At the PBE0@PBE level, a 2D slab of monoclinic Ge5SiP6 (Cm) (1L) shows a theoretical band gap Eg of 3.02 eV. According to r2SCANh, the (11-20) surface of trigonal La3YO6 (lanthanum yttrium oxide) (P3m1) (film thickness 7.7 Å) has a theoretical band gap Eg of 3.92 eV. According to vdW-DF-C09, the (010) surface of orthorhombic Li4AlTaO6 (lithium aluminum tantalum oxide) (Amm2) (film thickness 15.5 Å) has a theoretical band gap Eg of 3.14 eV. At the PBEsol level, the (110) surface of cubic ReTe2 (rhenium telluride) (Pa-3) (film thickness 9.2 Å) shows a theoretical band gap Eg of 0.00 eV.